DFT results

crystal	space group	case	theory	remark	hole mass (harmonic mean over directions) [m_e]
hexagonal SrNiO3	P63/mmc	+1.6% biaxial strain in the (11-20) plane	HSE06	doubtful	3.992